At the DFT (PBE) level, Ba3TlO (No. 221) shows a theoretical density of 6.22 g/cm^3, an energy relative to the most stable decomposition products of -12 meV/atom, a cohesive energy per atom of 3.36 eV atom⁻¹ and a total DOS at the Fermi energy of 1.20 per eV per atom.
According to DFT (PBE), Y3Sc3NiTe2 (No. 189) has a largest site-resolved magnetic moment of 0.05 μ_B, a magnetic polarization J of 0.03 T and a Fermi-level spin polarization magnitude of 7 %.
At the r²SCAN+rVV10 level, CeCuF6 (No. 12) shows a largest site-resolved magnetic moment of 0.80 μ_B, a magnetic polarization J of 0.00 T and an energy of the lowest non-ferromagnetic order relative to the ferromagnetic state of -1 meV per magnetic atom.
According to DFT (r2SCAN), K2NiP2 (No. 63) has a net magnetic moment μ of 0.00 μB per atom.
At the DFT (PBE) level, Si5C2N4 (No. 157) shows a theoretical density of 3.05 g/cm^3, an energy relative to the most stable decomposition products of 21 meV/atom and a cohesive energy per atom of 6.15 eV atom⁻¹.
According to DFT (r2SCAN), ordered Cs0.8K0.2Br (No. 166) has a ΔE_f of -2.01 eV atom⁻¹.
At the r²SCAN+U level, BeCr2O7 (No. 82) shows an average volume per atom of 21.9 Å^3/atom.
According to r²SCANh, ZnBe2O3 (No. 36) has an average volume per atom of 8.1 Å^3/atom.
According to DFT (r2SCAN), Sr2MgUO6 (No. 12) has an average volume per atom of 13.8 Å^3/atom.
In the lab, BaThO3 (Pm-3m) shows a density of 7.63 g/cm³ (cubic perovskite, theoretical density). At the DFT (r2SCAN) level, cubic BaThO3 shows a theoretical density of 7.24 g/cm^3, an energy relative to the most stable decomposition products of 110 meV/atom and a cohesive energy per atom of 6.83 eV atom⁻¹.
According to DFT (r2SCAN), Co3MnSe8 (R-3) has a ΔE_f of -0.37 eV atom⁻¹.
At the DFT (r2SCAN) level, Sn3Ir2Te3 (No. 148) shows an average volume per atom of 26.1 Å^3/atom.
According to DFT (PBE), V3Ga (Fm-3m) has a K_0 of 152 GPa.
According to hybrid DFT (HSE06), CsSb2O3Br (No. 160) has a computed band gap E_g of 4.03 eV.
At the hybrid DFT (HSE06) level, Bi2Sn2Te5 (P-3m1) shows a net magnetic moment μ of 0.00 μB per atom.
At the DFT (PBE) level, ZrB (Pmmm) shows a K_0 of 158 GPa.
At the r²SCAN+rVV10 level, ThP2 (No. 62) shows a computed band gap E_g of 0.00 eV.
According to DFT (r2SCAN), GdInF6 (No. 11) has an average volume per atom of 12.1 Å^3/atom.
At the hybrid DFT (HSE06) level, Rb2KCu3P2 (No. 166) shows a computed min. direct gap of 2.10 eV.
At the PBE linear response level, NiCo2FeSe4 (No. 82) (transition: Curie) shows a Curie-Weiss temperature from linear response of -605 K, a spin-wave bandwidth (linear response) of 152 meV and a linear-response spin-wave stiffness constant of 3730 meV Å².
According to r²SCAN+rVV10, BiIn2Te2 (No. 164) has a K_0 of 23 GPa.
At the DFT (r2SCAN) level, CaPb2OsO6 (No. 14) shows a ΔE_f of -1.66 eV atom⁻¹.
At the HSEsol level, ordered In0.5Al0.5Te (No. 140) shows a ΔE_f of -0.46 eV atom⁻¹.
At the r²SCAN+rVV10 level, Ta3As2Te2 (No. 166) shows an average volume per atom of 21.3 Å^3/atom.
According to DFT (r2SCAN), LuB3O6 (No. 4) has an average volume per atom of 8.3 Å^3/atom.
According to hybrid DFT (HSE06), Ag3BiSe3 (No. 161) has a computed band gap E_g of 1.12 eV.
According to DFT (r2SCAN), LuAg2In (Fm-3m) has a theoretical density of 10.40 g/cm^3, an energy relative to the most stable decomposition products of -24 meV/atom, a cohesive energy per atom of 3.47 eV atom⁻¹ and a total DOS at the Fermi energy of 0.33 per eV per atom.
According to DFT (r2SCAN), MgScS2 (No. 166) has an average volume per atom of 17.7 Å^3/atom.
At the DFT (PBE) level, NaSbO2 (No. 29) shows a ΔE_f of -1.49 eV atom⁻¹.
According to HSEsol, CuAlSnSe4 (No. 82) has a ΔE_f of -0.63 eV atom⁻¹.
At the DFT (r2SCAN) level, YBCS (No. 71) shows a net magnetic moment μ of 0.00 μB per atom.
According to optB86b-vdW, BiMgO2Br (No. 99) has a ΔE_f of -1.83 eV atom⁻¹.